Simulation summary

| Compound | Symmetry | System | Theory | Remark | Result |
|---|---|---|---|---|---|
| Ni5Pt6Mo | - | slab cut parallel to the (001) plane, t_film ≈ 11 Å, surface ∥ parent {110}_tet | optPBE-vdW | - | density of states within about 0.2 eV of the Fermi energy 1.215 states/eV per atom; spin polarization near E_F -29.56 %; largest atomic spin magnetic moment 0.470 Bohr magnetons |
| Sn3Cu2 | - | slab cut parallel to the (0001) plane, ~13 Å thick | PBEsol+SOC | - | density of states within about 0.2 eV of the Fermi energy 0.516 states/eV per atom |
| GaNi2La | P63/mmc | (10-10) surface plane, film thickness 3.6 Å | HSEsol | - | density of states within about 0.2 eV of the Fermi energy 0.602 states/eV per atom |
| RuMo2Ti2 | I4/mmm | (110) surface plane, film thickness 6.5 Å | HSE | - | density of states within about 0.2 eV of the Fermi energy 0.552 states/eV per atom |
| Sn2Ni3Cu2 | Cm | (010) surface plane, film thickness 3.9 Å | HSE | - | density of states within about 0.2 eV of the Fermi energy 0.530 states/eV per atom |
| LaZrSi | P4/nmm | (100) surface, 6.4 Å film | AM05 | - | density of states within about 0.2 eV of the Fermi energy 1.415 states/eV per atom |
| Zn2Fe | I41/amd | (001) surface plane, film thickness 10.9 Å | HSEsol | - | density of states within about 0.2 eV of the Fermi energy 0.260 states/eV per atom; spin polarization near E_F 6.26 %; largest atomic spin magnetic moment 3.003 Bohr magnetons |
| Cu4Ag3 | R-3m | - | r²SCAN+SOC | - | density of states within about 0.2 eV of the Fermi energy 0.273 states/eV per atom |
| Ta2Hf2C3 | C2/m | (001) surface plane, film thickness 5.3 Å | SCAN+rVV10 | - | density of states within about 0.2 eV of the Fermi energy 0.549 states/eV per atom |
| Ni6Sc2Si | - | slab cut parallel to the (0001) plane, approximately 11 Å thick, indexed in the ordered unit cell, with Pt on the outermost Ni sites | r²SCAN | - | density of states within about 0.2 eV of the Fermi energy 0.428 states/eV per atom |
| Ti2TaMo3 | P4mm | - | BEEF-vdW | - | density of states within about 0.2 eV of the Fermi energy 1.158 states/eV per atom |
| YPdBC | - | (100) film, about 9 Å thick (on the ordered crystal's own axes) | AM05 | - | density of states within about 0.2 eV of the Fermi energy 0.227 states/eV per atom |
| Ag | Fm-3m | (311) surface, 8.6 Å film | TM | - | density of states within about 0.2 eV of the Fermi energy 0.323 states/eV per atom |
| Ni4CaSi6 | I-42m | (001) surface plane, film thickness 4.2 Å | GGA-PBEsol | doubtful | density of states within about 0.2 eV of the Fermi energy 0.435 states/eV per atom |
| CoRuMnV | F-43m | - | PBEsol+SOC | - | density of states within about 0.2 eV of the Fermi energy 0.632 states/eV per atom; largest atomic spin magnetic moment 3.164 Bohr magnetons; max. abs. orbital moment on a single atom 0.049 Bohr magnetons |
| CuRh2Mg3 | P4/mmm | (101) surface plane, film thickness 11.9 Å | GGA-PBEsol | - | density of states within about 0.2 eV of the Fermi energy 0.437 states/eV per atom |
| W3Nb | Fm-3m | (110) surface plane, film thickness 4.5 Å | WC | - | density of states within about 0.2 eV of the Fermi energy 0.980 states/eV per atom |
| RuNbGe | P-6m2 | (11-20) surface plane, film thickness 10.6 Å | vdW-DF-cx | - | density of states within about 0.2 eV of the Fermi energy 0.818 states/eV per atom |
| ScAg8 | I4/mmm | (100) surface, 8.6 Å film | r²SCAN | doubtful | density of states within about 0.2 eV of the Fermi energy 0.506 states/eV per atom |
| InAu2Sr | P63/mmc | - | r²SCAN+SOC | - | density of states within about 0.2 eV of the Fermi energy 0.429 states/eV per atom |
| Mg5Bi | - | (10-10) film, about 8 Å thick ({11-20} on the underlying hexagonal axes), with Cd for the outermost Mg | r²SCAN | - | density of states within about 0.2 eV of the Fermi energy 0.371 states/eV per atom |
| RuBiAs | P21/c | (010) surface, 6.4 Å film | GGA-PBEsol | - | density of states within about 0.2 eV of the Fermi energy 0.639 states/eV per atom |
| AuPt2Hf | P4/mmm | (110) surface plane, film thickness 7.3 Å | r²SCAN | - | density of states within about 0.2 eV of the Fermi energy 0.388 states/eV per atom |
| CuZrGe | Pnma | (001) surface plane, film thickness 7.3 Å | r²SCAN | - | density of states within about 0.2 eV of the Fermi energy 0.718 states/eV per atom |
| Zr4Ta2C5 | C2/m | (110) surface, 9.3 Å film | BLYP | - | density of states within about 0.2 eV of the Fermi energy 0.542 states/eV per atom |
| Ti2SiAsTe2 | P-4m2 | - | r²SCAN-L | - | density of states within about 0.2 eV of the Fermi energy 0.353 states/eV per atom |
| AlZnPdRh | P4mm | (110) surface plane, film thickness 6.4 Å | BLYP | - | density of states within about 0.2 eV of the Fermi energy 0.366 states/eV per atom |
| FeNb8 | Fmmm | (001) surface plane, film thickness 6.8 Å | PBEsol+SOC | - | density of states within about 0.2 eV of the Fermi energy 1.241 states/eV per atom; largest atomic spin magnetic moment 1.440 Bohr magnetons; max. abs. orbital moment on a single atom 0.040 Bohr magnetons |
| HfCoSi2 | Cmcm | - | HSE | - | density of states within about 0.2 eV of the Fermi energy 0.298 states/eV per atom |
| Pt | - | slab cut parallel to the (111) plane, thickness of about 9 Å, with substitution of the outermost Pt by Co | WC | - | density of states within about 0.2 eV of the Fermi energy 1.381 states/eV per atom; spin polarization near E_F -71.74 %; largest atomic spin magnetic moment 2.032 Bohr magnetons |
| Sc6PtCu5 | Cmmm | (010) surface, 20.5 Å film | rMS-RPBEl | - | density of states within about 0.2 eV of the Fermi energy 0.727 states/eV per atom |
| Pt2YLa | Amm2 | - | HISS | - | density of states within about 0.2 eV of the Fermi energy 0.523 states/eV per atom; mean carrier speed at the Fermi energy 5.788 10⁵ m/s |